Calculated properties

crystal; symmetry; system; theory; remark; result
CoC4N2H4Cl2; Cmmm, no. 65; sheet, 1 layer; r2SCAN+rVV10; -; magnetic moment per atom 0.23 μB per atom
Co2ZnSi; Fm-3m; -; PBEsol; -; volume 10.7 A^3/atom
CoAuCuSn3; P-3m1; (10-10) surface, 10.6 Å film; OFR2; doubtful: it includes the strain energy of another functional's geometry; γ_surf 1.02 J/m2
LaInAl; Pnma; neutral In-on-La antisite, 24-atom cell, from the pure elements; PET-OMAD-S (machine-learned potential); -; formation energy E_f 1.53 eV